DFT (LDA) predicts that ZrPbO$_4$ in #119 (remark: doubtful: it includes the strain energy of another functional's geometry) has a formation energy of -2.4 eV per atom. optPBE-vdW gives RbAg$_3$Te$_2$ in #164 (remark: doubtful: it relaxed to a cell whose proportions differ from the given one's by over 8%) a formation energy of -0.4 eV per atom. rMS-RPBEl predicts that CsKMnF2Cl4 in I-4m2 has a formation energy of -1.8 eV per atom. r²SCAN+rVV10 gives Ge2Zn3O5 in Cm a formation energy of -1.4 eV per atom. MACE-MPA-0 (machine-learned potential) predicts that Zn3S2Se in Immm has a formation energy of -0.5 eV per atom. r²SCAN+D3(BJ)-ATM predicts that LiSbF$_6$ (lithium hexafluoroantimonate(V)) in #225 has a formation energy of -2.7 eV per atom. DFT-r2SCAN predicts that MoNiAl in #74 has a formation energy of -0.4 eV per atom. MACE-MPA-0 (machine-learned potential) gives AgTlS in #187 a formation energy of -0.2 eV per atom. When AgTlS (phase not stated) is measured, the formation enthalpy is -72.9 kJ/mol (298 K, EMF).